DFT results

Formula; Functional; Remark; Log10 of the forward rate constant in s⁻¹ (200 °C); Log10 of the forward rate constant in s⁻¹ (300 °C); Log10 of the forward rate constant in s⁻¹ (400 °C); Log10 of the backward rate constant in s⁻¹ (300 °C, per site at unit coverages)
surface reaction SiHCl2_ads → SiCl2_ads + H_ads on single-crystal Rh(100); harmonic transition-state theory on RPBE//rev-vdW-DF2; the saddle is mainly another motion than the bond's breaking; 12.8; 12.8; 12.7; 4.8